Calculated properties

## orthorhombic LaYRhGe in Amm2, no. 38
mBEEF results
computed band gap: 0.0 eV

## L12 MnPt3 in Pm-3m, +2% biaxial strain in the (111) plane, other dimensions held
OFR2 results
computed band gap: 0.0 eV

## GaBrI2 in Cm
BEEF-vdW results
computed band gap: 1.6 eV

## r-boron monosulfide in R-3m, no. 166
DD-r²SCANH results
computed band gap: 3.2 eV
experiment: optical gap 3.1 eV (rhombohedral (r-BS), powder, absorption onset at 400 nm, p-type, UV-vis absorption)